{"compound": "hexagonal lanthanum(III) oxide", "system": "Si replacing La adjacent to Si replacing La (Si_La–Si_La), net charge 0 e", "method": "r²SCAN", "remark": "such values missed their lab check", "initial-state O 1s binding-energy shift from the perfect crystal (one atom 4.4 Å from the defect's centre) [eV]": -0.42, "initial-state O 1s binding-energy shift from the perfect crystal (one atom 4.5 Å from the defect's centre) [eV]": -0.35, "initial-state O 1s binding-energy shift from the perfect crystal (one atom 5.7 Å from the defect's centre) [eV]": -0.37}
{"compound": "monoclinic hafnium dioxide", "system": "N interstitial adjacent to Sn replacing Hf (N_i–Sn_Hf), net charge +1 e", "method": "r²SCAN", "remark": "such values missed their lab check", "initial-state O 1s binding-energy shift from the perfect crystal (one atom 3.0 Å from the defect's centre, the higher in value of 2 sorts there) [eV]": 0.09, "initial-state O 1s binding-energy shift from the perfect crystal (one atom 3.1 Å from the defect's centre) [eV]": 0.43, "initial-state O 1s binding-energy shift from the perfect crystal (one atom 3.2 Å from the defect's centre) [eV]": 0.21, "initial-state O 1s binding-energy shift from the perfect crystal (one atom 3.4 Å from the defect's centre) [eV]": 0.07, "initial-state O 1s binding-energy shift from the perfect crystal (one atom 3.5 Å from the defect's centre) [eV]": 0.48}
{"compound": "bixbyite indium sesquioxide", "space_group": "Ia-3", "system": "Mo replacing In adjacent to Al replacing In (Mo_In–Al_In), Q = +3 e, one In site with CN = 6, d(In–O) = 2.18 Å, the other with CN = 6, d(In–O) = 2.13–2.23 Å", "method": "r²SCAN", "remark": "such values missed their lab check", "initial-state O 1s binding-energy shift from the perfect crystal (one atom 1.0 Å from the defect's centre) [eV]": 2.17, "initial-state O 1s binding-energy shift from the perfect crystal (one atom 2.3 Å from the defect's centre) [eV]": 0.83, "initial-state O 1s binding-energy shift from the perfect crystal (one atom 2.4 Å from the defect's centre) [eV]": 2.18, "initial-state O 1s binding-energy shift from the perfect crystal (one atom 2.5 Å from the defect's centre, the lower in value of 2 sorts there) [eV]": 0.73, "initial-state O 1s binding-energy shift from the perfect crystal (one atom 2.5 Å from the defect's centre, the higher in value of 2 sorts there) [eV]": 2.10, "initial-state O 1s binding-energy shift from the perfect crystal (one atom 2.7 Å from the defect's centre) [eV]": 0.83}
{"compound": "monoclinic zirconium oxide", "space_group": "P21/c", "system": "Ga replacing Zr adjacent to Al replacing Zr (Ga_Zr–Al_Zr), net charge 0 e", "method": "r²SCAN", "remark": "such values missed their lab check", "initial-state O 1s binding-energy shift from the perfect crystal (one atom 4.9 Å from the defect's centre) [eV]": 0.30}